According to B3LYP-D4/C-PCM, the transition state in the aqueous cleavage of the Al-N bond of Al(OH)2(H2O)-NH2 (a cluster model of AlN) by acid hydrolysis with H3O⁺ (3 further explicit waters, etchant at 1 mol/L, hydrolysis; at this point: Al-N breaks and H transfer) has a distance between the central Al and the leaving N of 2.875 Å and a magnitude of the imaginary frequency ν‡ of 207 cm^-1. According to B3LYP-D4/C-PCM, the intermediate in the aqueous cleavage of the Al-N bond of AlCl2(H2O)-NHAl(OH)2(H2O) (a cluster model of AlN) by HCl (3 further explicit waters, etchant at 1 mol/L, its parts already together, a path on which the metal first binds the new group; at this point: with the bond whole and a new group other than water on the metal) has a distance between the central Al and the leaving N of 1.974 Å.